Calculated properties

GdYSc4Al4 [P-421m]; r²SCAN; net magnetic moment: 0.00 μB/atom
Mn₅AsTe₄ [#166]; r²SCAN; net magnetic moment: 0.40 μB/atom
Si(BO3)Cl [R-3]; optB86b-vdW; net magnetic moment: 0.00 μB/atom
NaLiO [Pnma]; r²SCAN; net magnetic moment: 0.00 μB/atom